Computed values

Formula	Space group	Case	Theory	Remark	Result
L12 Rh3Ti	-	Re_{Ti} center, 1 in 8	DFT-PBEsol	-	density of states within about 0.4 eV of the Fermi level 0.756 states/eV per atom
Ni3Cu2Ga	P-3m1	Fe substituting for Cu, 1 in 12	DFT-r2SCAN	-	density of states within about 0.4 eV of the Fermi level 0.506 states/eV per atom; spin polarisation near the Fermi level -8.97 %; net spin moment of the cell 5.264 μB; largest spin moment on one atom 3.155 μB
Cu4GaGe	#12	Ga_{Cu}^0 center (next to 7 Cu, 4 Ga and 1 Ge), 24-atom cell	DFT-PBEsol	-	density of states within about 0.4 eV of the Fermi level 0.227 states/eV per atom
L1₁-ordered CuPt	-	-	HSEsol	-	density of states within about 0.4 eV of the Fermi level 0.294 states/eV per atom
Ba2Ir2SnSi	P4mm	-	DFT-HSE06	-	density of states within about 0.4 eV of the Fermi level 0.478 states/eV per atom
Fe8GaIn3Ni2	#6	-	DFT-PBEsol	-	density of states within about 0.4 eV of the Fermi level 0.610 states/eV per atom; spin polarisation near the Fermi level -11.15 %; largest spin moment on one atom 2.434 μB; energy of mixing from Fe4NiGa2 and Fe4NiIn2 in the R-3m structure 12.29 meV/atom
BaPtSn3	I4mm	neutral Pt vacancy, 25-atom cell	DFT-HSE06	-	density of states within about 0.4 eV of the Fermi level 0.318 states/eV per atom
MnFe5Ni6	P4/mmm	Co substituting for Ni (site 1 of 3), 16.7% Co	DFT-r2SCAN	-	density of states within about 0.4 eV of the Fermi level 0.671 states/eV per atom; spin polarisation near the Fermi level -58.61 %; net spin moment of the cell 24.16 μB; largest spin moment on one atom 3.725 μB
Nb2Ta3	#139	-	DFT-PBEsol	-	density of states within about 0.4 eV of the Fermi level 1.358 states/eV per atom
Au2Pd3PtZn2	#107	-	DFT-HSE06	-	density of states within about 0.4 eV of the Fermi level 0.223 states/eV per atom
Ti2TaW2N5	P3m1	-	DFT-HSE06	-	density of states within about 0.4 eV of the Fermi level 0.319 states/eV per atom
Bi2In2Sn	#12	-	DFT-r2SCAN	doubtful	density of states within about 0.4 eV of the Fermi level 0.445 states/eV per atom